Computed values

Within r²SCAN, triclinic RuCo3NiAg3 (No. 1) (P1 order with 47% unlike pairs) is found to have a DOS near E_F (about ±0.4 eV) of 0.763 states/eV per atom, a DOS spin polarization near E_F of -56.51 % and a maximum site-projected spin moment of 2.081 μB.

Within r²SCAN, tetragonal TiCu2Zn (No. 123) is found to have a DOS near E_F (about ±0.4 eV) of 0.721 states/eV per atom.